Calculated properties

crystal & space group & system & functional & remark & result \\
\hline
tetragonal LaSbO$_4$ & I4$_1$/a & - & LDA & - & volume per atom 13.7 Å3/atom \\
tetragonal InAl$_2$P$_2$N & I$\bar{4}$m2 & - & LDA & - & volume per atom 17.2 Å3/atom \\
trigonal TaTi$_3$S$_4$Se$_4$ & P3m1 & - & r2SCAN+D3(BJ) & - & enthalpy of formation -1.23 eV per atom \\
tetragonal Li$_2$TlGaTe$_4$ & I$\bar{4}$ & +2% strain along the [001] axis, no transverse cell relaxation & PBEsol+D3 & - & E(ε) − E(0) 1.644 meV atom⁻¹; axial stress under uniaxial loading (tensile positive) 0.852 GPa \\
monoclinic SrHfV$_2$O$_8$ & C2/m & uniaxial strain ε = +1.5% along [001] & PBEsol & - & calculated minimum direct energy gap 3.134 eV \\
NbSi & Fm-3m & - & WC & doubtful: it includes the strain energy of another functional's geometry & energy relative to the Cmcm phase 365.6 meV atom⁻¹ \\
ScSF & P4/nmm & on the lattice of YSF & Hartree-Fock+SOC & - & calculated minimum direct energy gap 8.761 eV \\
monoclinic Sc$_3$AsS$_2$Se$_4$ & Cm & - & BEEF-vdW & - & effective mass of electrons 0.88 m_0 \\
monoclinic HgSb$_2$S$_2$Cl$_2$ & C2/m & - & PET-OMat-S (machine-learned potential) & doubtful: it relaxed to a cell whose proportions differ from the given one's by over 8% & compression modulus 7 GPa \\
rhombohedral Cu$_2$ZrCl$_6$ & R$\bar{3}$ & - & PET-OMat-S+D3(BJ) (machine-learned potential) & - & enthalpy of formation -1.40 eV per atom \\
TlPS2TeSe & P1 & - & r²SCAN & - & harmonic mean of the directional hole effective masses 0.601 m_0 \\
orthorhombic K$_2$Na$_2$Mg$_3$ZnP$_4$ & Fmm2 & - & AM05 & - & enthalpy of formation -0.53 eV per atom \\
monoclinic Cd$_6$Se$_3$STe$_2$ & C2 & - & r²SCAN & - & harmonic mean of the directional hole effective masses 0.237 m_0; highest zone-center phonon frequency of the computed cell 250.5 cm-1; alloy formation enthalpy from the I$\bar{4}$m2 parent compounds Cd$_3$Se$_2$Te and Cd$_3$S$_2$Te 1.055 meV atom⁻¹ \\
trigonal Sc$_3$MnPb$_2$ & P$\bar{3}$m1 & - & MACE-MPA-0 (machine-learned potential) & - & enthalpy of formation -0.21 eV per atom \\
orthorhombic Mg$_2$Ni$_4$As$_3$P & Amm2 & - & PET-OMat-S (machine-learned potential) & - & enthalpy of formation -0.35 eV per atom \\
orthorhombic Al$_4$CO$_4$ & Cmc2$_1$ & uniaxial strain ε = +0.75% along [001] & optB88-vdW & - & calculated minimum direct energy gap 4.008 eV \\